First-principles data

| compound | space group | functional | N(E) within ~0.4 eV of EF [states/eV per atom] |
|---|---|---|---|
| Ga1 In1 Pd2 Ti2 | P6̄m2, hexagonal | optB86b-vdW | 0.763 |
| Ag1 Pd3 Ti2 | P4/mmm, tetragonal | BEEF-vdW | 0.999 |